Simulation summary

[r²SCAN] orthorhombic Pd2Al in Pnma: interband part of Im ε(ω) at a photon energy of 0.5 eV = 77, interband part of Im ε(ω) at a photon energy of 0.75 eV = 43, interband part of Im ε(ω) at a photon energy of 1 eV = 31, interband part of Im ε(ω) at a photon energy of 1.25 eV = 33, interband part of Im ε(ω) at a photon energy of 1.5 eV = 27, interband part of Im ε(ω) at a photon energy of 2 eV = 16
[r2SCAN+rVV10] hexagonal Ni2SnTe2 in P63/mmc: interband part of Im ε(ω) at a photon energy of 0.5 eV = 59, interband part of Im ε(ω) at a photon energy of 0.75 eV = 51, interband part of Im ε(ω) at a photon energy of 1 eV = 30, interband part of Im ε(ω) at a photon energy of 1.25 eV = 22, interband part of Im ε(ω) at a photon energy of 1.5 eV = 25, interband part of Im ε(ω) at a photon energy of 2 eV = 14
[r²SCAN] V8Mn in I4/mmm: interband part of Im ε(ω) at a photon energy of 3 eV = 23, interband part of Im ε(ω) at a photon energy of 5 eV = 8.5
[r²SCAN] orthorhombic HfCo5B2 in Immm: interband part of Im ε(ω) at a photon energy of 0.5 eV = 94, interband part of Im ε(ω) at a photon energy of 0.75 eV = 67, interband part of Im ε(ω) at a photon energy of 1 eV = 51, interband part of Im ε(ω) at a photon energy of 1.25 eV = 34, interband part of Im ε(ω) at a photon energy of 1.5 eV = 27, interband part of Im ε(ω) at a photon energy of 2 eV = 23
[r²SCAN] tetragonal FePd2Au2 in I4/mmm: interband part of Im ε(ω) at a photon energy of 3 eV = 11, interband part of Im ε(ω) at a photon energy of 5 eV = 5.0
[r²SCAN] BaPdZnGe2 in I-4m2: interband part of Im ε(ω) at a photon energy of 0.5 eV = 43, interband part of Im ε(ω) at a photon energy of 0.75 eV = 21, interband part of Im ε(ω) at a photon energy of 1 eV = 13, interband part of Im ε(ω) at a photon energy of 1.25 eV = 8.4, interband part of Im ε(ω) at a photon energy of 1.5 eV = 8.0, interband part of Im ε(ω) at a photon energy of 2 eV = 17
[r²SCAN] monoclinic PtSnP in P21/c: interband part of Im ε(ω) at a photon energy of 0.5 eV = 3.1, interband part of Im ε(ω) at a photon energy of 0.75 eV = 7.0, interband part of Im ε(ω) at a photon energy of 1 eV = 12, interband part of Im ε(ω) at a photon energy of 1.25 eV = 18, interband part of Im ε(ω) at a photon energy of 1.5 eV = 16, interband part of Im ε(ω) at a photon energy of 2 eV = 17
[r²SCAN] LaPdBeN in P4/nmm: interband part of Im ε(ω) at a photon energy of 0.5 eV = 9.8, interband part of Im ε(ω) at a photon energy of 0.75 eV = 5.9, interband part of Im ε(ω) at a photon energy of 1 eV = 3.9, interband part of Im ε(ω) at a photon energy of 1.25 eV = 5.3, interband part of Im ε(ω) at a photon energy of 1.5 eV = 7.2, interband part of Im ε(ω) at a photon energy of 2 eV = 5.7
[r²SCAN] tetragonal Nb4CoGa in P4/mcc: interband part of Im ε(ω) at a photon energy of 0.5 eV = 78, interband part of Im ε(ω) at a photon energy of 0.75 eV = 59, interband part of Im ε(ω) at a photon energy of 1 eV = 50, interband part of Im ε(ω) at a photon energy of 1.25 eV = 37, interband part of Im ε(ω) at a photon energy of 1.5 eV = 33, interband part of Im ε(ω) at a photon energy of 2 eV = 30
[r²SCAN] trigonal Ca7Al13 in P-3m1: interband part of Im ε(ω) at a photon energy of 3 eV = 14, interband part of Im ε(ω) at a photon energy of 5 eV = 4.6
[r²SCAN] monoclinic CoSi in P21/c: interband part of Im ε(ω) at a photon energy of 0.5 eV = 7.9, interband part of Im ε(ω) at a photon energy of 0.75 eV = 19, interband part of Im ε(ω) at a photon energy of 1 eV = 35, interband part of Im ε(ω) at a photon energy of 1.25 eV = 27, interband part of Im ε(ω) at a photon energy of 1.5 eV = 21, interband part of Im ε(ω) at a photon energy of 2 eV = 21
[r²SCAN] TaFeNiRu in Pmmm: interband part of Im ε(ω) at a photon energy of 3 eV = 25, interband part of Im ε(ω) at a photon energy of 5 eV = 11
[r²SCAN] hexagonal ScInAl in P-6m2: interband part of Im ε(ω) at a photon energy of 3 eV = 19, interband part of Im ε(ω) at a photon energy of 5 eV = 7.6
[r²SCAN] hexagonal Mg3RuRh2Ga3 in P-62m: interband part of Im ε(ω) at a photon energy of 3 eV = 11, interband part of Im ε(ω) at a photon energy of 5 eV = 7.2
[r²SCAN] LaPdPtSi2 in P4/nmm: interband part of Im ε(ω) at a photon energy of 0.5 eV = 52, interband part of Im ε(ω) at a photon energy of 0.75 eV = 42, interband part of Im ε(ω) at a photon energy of 1 eV = 36, interband part of Im ε(ω) at a photon energy of 1.25 eV = 22, interband part of Im ε(ω) at a photon energy of 1.5 eV = 15, interband part of Im ε(ω) at a photon energy of 2 eV = 11
[r²SCAN] tetragonal BaLa5In4 in P4/mmm: interband part of Im ε(ω) at a photon energy of 3 eV = 9.2, interband part of Im ε(ω) at a photon energy of 5 eV = 4.8
[r2SCAN+rVV10] monoclinic Ba2Pd2Sb in C2/c: interband part of Im ε(ω) at a photon energy of 0.5 eV = 36, interband part of Im ε(ω) at a photon energy of 0.75 eV = 17, interband part of Im ε(ω) at a photon energy of 1 eV = 12, interband part of Im ε(ω) at a photon energy of 1.25 eV = 15, interband part of Im ε(ω) at a photon energy of 1.5 eV = 15, interband part of Im ε(ω) at a photon energy of 2 eV = 13
[r²SCAN] Ti2GaSb3 in P-4m2: interband part of Im ε(ω) at a photon energy of 0.5 eV = 30, interband part of Im ε(ω) at a photon energy of 0.75 eV = 28, interband part of Im ε(ω) at a photon energy of 1 eV = 18, interband part of Im ε(ω) at a photon energy of 1.25 eV = 15, interband part of Im ε(ω) at a photon energy of 1.5 eV = 14, interband part of Im ε(ω) at a photon energy of 2 eV = 24
[r²SCAN] orthorhombic TaNiB in Pnma: interband part of Im ε(ω) at a photon energy of 0.5 eV = 29, interband part of Im ε(ω) at a photon energy of 0.75 eV = 40, interband part of Im ε(ω) at a photon energy of 1 eV = 42, interband part of Im ε(ω) at a photon energy of 1.25 eV = 43, interband part of Im ε(ω) at a photon energy of 1.5 eV = 37, interband part of Im ε(ω) at a photon energy of 2 eV = 25
[r²SCAN] tetragonal La2MgPd2 in P4/mbm: interband part of Im ε(ω) at a photon energy of 3 eV = 10, interband part of Im ε(ω) at a photon energy of 5 eV = 6.3
[r²SCAN] orthorhombic ZrNiRhCu in Pmmm: interband part of Im ε(ω) at a photon energy of 0.5 eV = 8.8, interband part of Im ε(ω) at a photon energy of 0.75 eV = 12, interband part of Im ε(ω) at a photon energy of 1 eV = 17, interband part of Im ε(ω) at a photon energy of 1.25 eV = 21, interband part of Im ε(ω) at a photon energy of 1.5 eV = 32, interband part of Im ε(ω) at a photon energy of 2 eV = 46
[r²SCAN] orthorhombic LaNi2Si in Cmcm: interband part of Im ε(ω) at a photon energy of 0.5 eV = 69, interband part of Im ε(ω) at a photon energy of 0.75 eV = 39, interband part of Im ε(ω) at a photon energy of 1 eV = 26, interband part of Im ε(ω) at a photon energy of 1.25 eV = 26, interband part of Im ε(ω) at a photon energy of 1.5 eV = 19, interband part of Im ε(ω) at a photon energy of 2 eV = 18
[r²SCAN] orthorhombic TiIrZn2 in Pmmn: interband part of Im ε(ω) at a photon energy of 3 eV = 18, interband part of Im ε(ω) at a photon energy of 5 eV = 9.2
[r²SCAN] hexagonal Ca3AgGa3Sn2 in P-62m: interband part of Im ε(ω) at a photon energy of 3 eV = 12, interband part of Im ε(ω) at a photon energy of 5 eV = 4.6
[r²SCAN] HoAl in Pbcm: interband part of Im ε(ω) at a photon energy of 0.5 eV = 67, interband part of Im ε(ω) at a photon energy of 0.75 eV = 48, interband part of Im ε(ω) at a photon energy of 1 eV = 42, interband part of Im ε(ω) at a photon energy of 1.25 eV = 31, interband part of Im ε(ω) at a photon energy of 1.5 eV = 30, interband part of Im ε(ω) at a photon energy of 2 eV = 19
[r²SCAN] Laves phase Ti2Ni3Si: interband part of Im ε(ω) at a photon energy of 3 eV = 15, interband part of Im ε(ω) at a photon energy of 5 eV = 7.3
[r²SCAN] Zr3Fe3CuGe2 in P-62m: interband part of Im ε(ω) at a photon energy of 3 eV = 14, interband part of Im ε(ω) at a photon energy of 5 eV = 9.5
[r²SCAN] tetragonal PaTc2Ga in P4/mmm: interband part of Im ε(ω) at a photon energy of 3 eV = 23, interband part of Im ε(ω) at a photon energy of 5 eV = 17
[r²SCAN] tetragonal SrCaSn2 in P4/mmm: interband part of Im ε(ω) at a photon energy of 0.5 eV = 20, interband part of Im ε(ω) at a photon energy of 0.75 eV = 15, interband part of Im ε(ω) at a photon energy of 1 eV = 17, interband part of Im ε(ω) at a photon energy of 1.25 eV = 17, interband part of Im ε(ω) at a photon energy of 1.5 eV = 13, interband part of Im ε(ω) at a photon energy of 2 eV = 6.8
[r²SCAN] Ca5MgCu4 in C2/m: interband part of Im ε(ω) at a photon energy of 3 eV = 3.2, interband part of Im ε(ω) at a photon energy of 5 eV = 2.9
[r²SCAN] tetragonal CoNi2Cu in P4/mmm: interband part of Im ε(ω) at a photon energy of 0.5 eV = 52, interband part of Im ε(ω) at a photon energy of 0.75 eV = 47, interband part of Im ε(ω) at a photon energy of 1 eV = 45, interband part of Im ε(ω) at a photon energy of 1.25 eV = 38, interband part of Im ε(ω) at a photon energy of 1.5 eV = 28, interband part of Im ε(ω) at a photon energy of 2 eV = 18
[r²SCAN] tetragonal BaRuGaP in P4/nmm: interband part of Im ε(ω) at a photon energy of 3 eV = 9.1, interband part of Im ε(ω) at a photon energy of 5 eV = 6.6